When beta-Ca$_3$Al$_2$N$_4$ is calculated with GGA-PBE, the theoretical density is 3.14 g/cm³, the decomposition energy (negative if stable) is 11 meV per atom and the cohesion energy is 4.85 eV/atom. Experimentally, Ca3Al2N4 (monoclinic, first polymorph) has a density of 3.097 g/cm³ (single crystal, calculated from X-ray cell).
We ran r²SCAN on MgPtAu$_4$ (#65) and found that its shear modulus G is 37 GPa and its Young modulus is 104 GPa.